Calculated properties

According to B3LYP-D4/C-PCM with 12 explicit outer waters, aqueous [Ir(C5H7O2)(H2O)4]²⁺ (octahedral, singlet, ligand bound by 2 carbonyl O; ligand, in any protonation state: acetylacetonate) has a mean Ir–O bond length to the ligand's carbonyl group of 2.007 Å, a mean Ir–O(aqua) distance of 2.079 Å, a n$_{HB}$ donated to outer-shell waters of 8 and a H-bond count with outer waters (solute as acceptor) of 3.